Simulation summary

Q: What does r2SCAN give for the (001) surface of CaCoN3 (C2/m) (ending in N over N)?
A: The surface relaxation Δz of the outer N atoms (relative to the slab center, outward positive) is -0.42 angstrom.